Simulation summary

When chalcopyrite zinc tin diarsenide (+1% biaxial (001) strain at constant perpendicular cell length) is calculated with DFT-LDA, the lowest optical phonon frequency at Γ (imaginary shown as negative) is 65.03 cm-1. We ran PET-OMat-S (machine-learned potential) on Lu2HfN3 in P-3m1 and found that its lowest optical phonon frequency at Γ (imaginary shown as negative) is 99.86 cm-1. When cubic Ru7Al in Fm-3m, no. 225 is calculated with GFN1-xTB (tight binding), the lowest optical phonon frequency at Γ (imaginary shown as negative) is 41.31 cm-1. We ran r2SCAN meta-GGA on orthorhombic CaYAgSSe2 in Cmcm, no. 63 and found that its lowest optical phonon frequency at Γ (imaginary shown as negative) is 46.45 cm-1. We ran DFT (PBEsol) on monoclinic PbSnSSe in Cm, no. 8 and found that its lowest optical phonon frequency at Γ (imaginary shown as negative) is 33.22 cm-1. When rhombohedral potassium azide in R-3m, no. 166 is calculated with PET-OMat-S (machine-learned potential), the lowest optical phonon frequency at Γ (imaginary shown as negative) is 124.0 cm-1. When trigonal SrFe2Sb2 in P-3m1, no. 164 (in the SrMn2Sb2 lattice) is calculated with HSE06 hybrid DFT (remark: doubtful: it relaxed to a cell whose proportions differ from the given one's by over 8%), the lowest optical phonon frequency at Γ (imaginary shown as negative) is -286.0 cm-1. We ran DFT (PBEsol) on hexagonal Ta2P in P-62m, no. 189 and found that its lowest optical phonon frequency at Γ (imaginary shown as negative) is 38.23 cm-1.